At the rev-vdW-DF2 level, MoO2Cl2 adsorbed on clean tetragonal W2N(001) (β-Mo2N type) (non-dissociative adsorption, θ = 0.68 nm⁻²) (remark: the surface is metastable, as it has a lower form) shows a d_min(O_ads-W_surf) of 1.95 Å.